MgSc₂S₄ (space group Fd3̄m) was studied in r²SCAN, where its mean Bader effective charge QB of Mg equals 1.69 e, its mean Bader effective charge QB of Sc equals 1.90 e and its mean Bader effective charge QB of S equals -1.37 e. Ba₄SrBr₁₀ (space group I4/m) was studied in r2SCAN+rVV10, where its mean Bader effective charge QB of Ba equals 1.58 e, its mean Bader effective charge QB of Sr equals 1.63 e and its mean Bader effective charge QB of Br equals -0.80 e. Within r²SCAN, Ti₅Ru₆Zn (space group Immm) is found to have a mean Bader effective charge QB of Ti of 1.44 e, a mean Bader effective charge QB of Ru of -1.23 e and a mean Bader effective charge QB of Zn of 0.18 e. Cm₅Nb₂O₁₂ (space group C2/m) was studied in r²SCAN, where its mean net atomic charge of curium from Bader analysis equals 2.13 e, its mean Bader effective charge QB of Nb equals 2.62 e and its mean Bader effective charge QB of O equals -1.32 e. ZrRuPdIn (space group F4̄3m) was studied in r²SCAN, where its mean Bader effective charge QB of Zr equals 1.65 e, its mean Bader effective charge QB of Ru equals -1.09 e, its mean Bader effective charge QB of Pd equals -0.91 e and its mean Bader effective charge QB of In equals 0.35 e. Within r2SCAN+rVV10, C₁₂H₁₈N₄Se₂ (space group C2/c) is found to have a mean Bader effective charge QB of C of 0.37 e, a mean Bader effective charge QB of H of 0.07 e, a mean Bader effective charge QB of N of -1.32 e and a mean Bader effective charge QB of Se of -0.23 e. CeNiGe (space group P6₃/mmc) was studied in r²SCAN, where its mean Bader effective charge QB of Ce equals 1.50 e, its mean Bader effective charge QB of Ni equals -0.56 e and its mean Bader effective charge QB of Ge equals -0.94 e. Within r²SCAN, FeAgAl₂ (space group P4/mmm) is found to have a mean Bader effective charge QB of Fe of -2.09 e, a mean Bader effective charge QB of Ag of -0.94 e and a mean Bader effective charge QB of Al of 1.52 e. K₃GdAs₂S₈ (space group C2/c) was studied in r2SCAN+rVV10, where its mean Bader effective charge QB of K equals 0.84 e, its mean Bader effective charge QB of Gd equals 1.95 e, its mean Bader effective charge QB of As equals 1.21 e and its mean Bader effective charge QB of S equals -0.86 e. Tl₃AgPu₂O₉ (space group P3̄m1) was studied in r2SCAN+U, where its mean Bader effective charge QB of Tl equals 0.81 e, its mean Bader effective charge QB of Ag equals 0.87 e, its mean Bader effective charge QB of Pu equals 2.71 e and its mean Bader effective charge QB of O equals -0.97 e. YZrAs₂ (space group P4/mmm) was studied in r²SCAN, where its mean Bader effective charge QB of Y equals 1.75 e, its mean Bader effective charge QB of Zr equals 1.73 e and its mean Bader effective charge QB of As equals -1.74 e. Within r2SCAN+U, LiAgNpBr6 (space group P-31c) is found to have a mean Bader effective charge QB of Li of 0.91 e, a mean Bader effective charge QB of Ag of 0.59 e, a mean Bader effective charge QB of Np of 2.17 e and a mean Bader effective charge QB of Br of -0.61 e. Sc₆PdGa₃ (space group P2₁/m) was studied in r²SCAN, where its mean Bader effective charge QB of Sc equals 1.31 e, its mean Bader effective charge QB of Pd equals -2.35 e and its mean Bader effective charge QB of Ga equals -1.84 e. Ba4Pd2Si21 (space group Ama2) was studied in r²SCAN, where its mean Bader effective charge QB of Ba equals 1.33 e, its mean Bader effective charge QB of Pd equals -1.02 e and its mean Bader effective charge QB of Si equals -0.16 e. Within r2SCAN+U, Sr₂MnNbO₆ (space group I4/m) is found to have a mean Bader effective charge QB of Sr of 1.63 e, a mean Bader effective charge QB of Mn of 1.86 e, a mean Bader effective charge QB of Nb of 2.83 e and a mean Bader effective charge QB of O of -1.33 e. Within r2SCAN+rVV10, AuGaSe₂ (space group I4̄2m) is found to have a mean Bader effective charge QB of Au of -0.06 e, a mean Bader effective charge QB of Ga of 1.04 e and a mean Bader effective charge QB of Se of -0.49 e. Cd(SH)₂ (space group P1̄) was studied in r2SCAN+rVV10, where its mean Bader effective charge QB of Cd equals 0.92 e, its mean Bader effective charge QB of H equals 0.02 e and its mean Bader effective charge QB of S equals -0.48 e. Within r2SCAN+rVV10, FrCuNpSe3 (space group Cmcm) is found to have a mean Bader effective charge QB of Fr of 0.81 e, a mean Bader effective charge QB of Cu of 0.35 e, a mean Bader effective charge QB of Np of 1.87 e and a mean Bader effective charge QB of Se of -1.01 e. Ag₃Br₃F (space group Cmcm) was studied in r2SCAN+rVV10, where its mean Bader effective charge QB of Ag equals 0.66 e, its mean Bader effective charge QB of Br equals -0.42 e and its mean Bader effective charge QB of F equals -0.72 e. Within r²SCAN, La₂NiGa₇ (space group P4̄m2) is found to have a mean Bader effective charge QB of La of 1.45 e, a mean Bader effective charge QB of Ni of -0.54 e and a mean Bader effective charge QB of Ga of -0.34 e. Within r2SCAN+rVV10, Pb2Ti3O8 (space group C2/m) is found to have a mean Bader effective charge QB of Pb of 1.46 e, a mean Bader effective charge QB of Ti of 2.32 e and a mean Bader effective charge QB of O of -1.23 e. Within r2SCAN+rVV10, Pr₃AlN (space group Pm3̄m) is found to have a mean Bader effective charge QB of Pr of 1.26 e, a mean Bader effective charge QB of Al of -1.87 e and a mean Bader effective charge QB of N of -1.90 e. Within r²SCAN, Hf2TaInC2 (space group P63/mmc) is found to have a mean Bader effective charge QB of Hf of 1.64 e, a mean Bader effective charge QB of Ta of 1.85 e, a mean Bader effective charge QB of In of -0.91 e and a mean Bader effective charge QB of C of -2.11 e. Within r²SCAN, Y₄MgAu (space group F4̄3m) is found to have a mean Bader effective charge QB of Y of 1.04 e, a mean Bader effective charge QB of Mg of -1.13 e and a mean Bader effective charge QB of Au of -2.76 e.